| Crystal | Space group | Theory | Bulk modulus [GPa] |
|---|---|---|---|
| YMgPtAg | F-43m | DFT-r2SCAN | 94 |
| triclinic bismuth aluminum bromide BiAlBr6 | P-1 | r2SCAN+rVV10 | 13 |
| hexagonal La3AuAl3Sn2 intermetallic | P-62m | DFT-r2SCAN | 66 |
| orthorhombic Pt5In intermetallic | Cmmm | DFT-r2SCAN | 234 |
| monoclinic strontium copper sulfide Sr2Cu2S3 | C2/m | DFT-r2SCAN | 63 |
| Sc5RuPt4 | P4/mmm | DFT-r2SCAN | 152 |
| rhombohedral Pr4S12Si3 | R3c | DFT-r2SCAN | 59 |
| alpha-BN6P3 | - | DFT-r2SCAN | 188 |